Simulation summary

When a Ga atom (neighbours O at 1.83, 1.83 and 1.86 Å; H at 1.67 Å; nearest metal In at 3.02 Å; 1.67 Å from the defect) at an O vacancy holding one H (charge +1; as H on metal; the missing O was bonded to 2 In, 1 Ga and 1 Zn; nearest metals Ga at 1.7 Å, Zn at 2.0 Å, In at 2.6 Å, In at 2.9 Å and Ga at 3.2 Å) in InGaZnO4 (amorphous, low density, 5.53 g/cm³) is calculated with r²SCAN (remark: such values missed their lab check; a learned potential made the glass), the nuclear quadrupole coupling constant C_Q of ⁷¹Ga is -15.3 MHz and the quadrupolar asymmetry parameter ηQ is 0.61.